PBE0-D3(BJ)//ωB97X-D3(BJ) predicts that gas-phase H₂O activation by Co(CH₂CHCH₂)(CO)₂ through oxidative addition to yield CoH(CH₂CHCH₂)(OH)(CO)₂ (remark: the same calculation in ωB97M-V missed its lab check on transition metals' reaction enthalpies; a species has a lower, rearranged form; the path may end in a higher isomer of the product) has a reaction enthalpy at 298 K of 83.4 kJ/mol.
r²SCAN-D4//ωB97X-D3(BJ) predicts that the gas-phase ligand exchange AlH(CH3)2 + Al(N(CH3)2)3 → AlH(N(CH3)2)(CH3) + Al(N(CH3)2)2(CH3) (remark: not checked against measurements) has a reaction enthalpy at 298 K of -20.6 kJ/mol.
PW6B95-D3(BJ)//ωB97X-D3(BJ) gives the gas-phase ligand exchange Ti(CH3)2Cp2 + AlCl3 → Ti(CH3)2CpCl + AlCpCl2 (remark: not checked against measurements) a reaction enthalpy at 298 K of 28.6 kJ/mol.
CCSD(T)//ωB97X-D3(BJ) gives the exchange reaction TaH₂(CH₃)Cl₂(g) + SiH₄(g) → TaH₃Cl₂(g) + SiH₃CH₃(g) (remark: not checked against measurements) a reaction enthalpy at 298 K of -3.5 kJ/mol.
PBE0-D3(BJ)//ωB97X-D3(BJ) gives the exchange reaction Al(CH₃)₂Cl(g) + SiH₂I₂(g) → Al(CH₃)ClI(g) + SiH₂ICH₃(g) (remark: not checked against measurements) a reaction enthalpy at 298 K of -71.7 kJ/mol.
PBE0-D3(BJ)//ωB97X-D3(BJ) gives the gas-phase hydride-for-chloride exchange Cp2WH2 + SiCl₄ → Cp2WHCl + SiHCl₃ (remark: not checked against measurements) a reaction enthalpy at 298 K of 22.3 kJ/mol.
CCSD(T)//ωB97X-D3(BJ) predicts that the gas-phase ligand exchange Ir(CH3)F5 + Al(CH3)3 → Ir(CH3)2F4 + Al(CH3)2F (remark: not checked against measurements; strong spin-orbit coupling is left out) has a reaction enthalpy at 298 K of -324.7 kJ/mol.
r²SCAN-D4//ωB97X-D3(BJ) predicts that the isolated-molecule (gas-phase) reaction Al(CH₃CH(CH₃)O)(CH₃)₂ + N₂H₄ → Al(CH₃CH(CH₃)O)(NH₂NH)(CH₃) + CH₄ has a reaction enthalpy at 298 K of -100.9 kJ/mol.
PBE0-D3(BJ)//ωB97X-D3(BJ) gives the gas-phase protolysis Pt(CH3)2(cod) + (CH3)3CNH2 → Pt((CH3)3CNH)(CH3)(cod) + CH4 (cod: 1,5-cyclooctadiene) (remark: the same calculation in ωB97M-V missed its lab check on transition metals' reaction enthalpies) a reaction enthalpy at 298 K of -3.3 kJ/mol.
ωB97M-V//ωB97X-D3(BJ) predicts that the gas-phase proton-transfer reaction Mo(CH₂CHCH₂)₄ + HI → Mo(CH₂CHCH₂)₃I + CH₃CHCH₂ (remark: this method missed its lab check on transition metals' reaction enthalpies) has a reaction enthalpy at 298 K of -76.1 kJ/mol, a Gibbs energy of reaction at 100 °C and 1 bar of -103.9 kJ/mol, a Gibbs energy of reaction at 200 °C and 1 bar of -110.7 kJ/mol, a Gibbs energy of reaction at 300 °C and 1 bar of -117.2 kJ/mol and a Gibbs energy of reaction at 400 °C and 1 bar of -123.4 kJ/mol.
PW6B95-D3(BJ)//ωB97X-D3(BJ) predicts that the gas-phase proton-transfer reaction NiCl₂ + PH₃ → Ni(PH₂)Cl + HCl (remark: the same calculation in ωB97M-V missed its lab check on transition metals' reaction enthalpies) has a reaction enthalpy at 298 K of 85.5 kJ/mol.
CCSD(T)//ωB97X-D3(BJ) predicts that the exchange reaction HfF₄(g) + SnCl₄(g) → HfClF₃(g) + SnCl₃F(g) (remark: not checked against measurements) has a reaction enthalpy at 298 K of 52.5 kJ/mol.